Computed values

Within r2SCAN+D3(BJ), C4H5N3O2 [P1] (+2% strain along the [010] axis, no transverse cell relaxation) (remark: doubtful) is found to have a me* of 3.52 m0.
AgIn4I5 [R-3m] was studied in LAK, where its me* equals 0.43 m0.